Simulation summary

Sc2Se3, sheet by r²SCAN => electron affinity 4.8 eV
Po₂Bi₂S, 2D slab, double layer, interlayer rotation 180°, Po–Po eclipsed across the interface by HSE12 => electron affinity 4.2 eV
GaAlSeS, 2D slab, double layer, interlayer rotation 180°, Se–Se eclipsed across the interface by PBEsol+D3(BJ) (remark: doubtful) => electron affinity 3.7 eV
PbAt₂, 2D slab, 2L, parallel, top-layer At over bottom-layer Pb by LDA => electron affinity 4.3 eV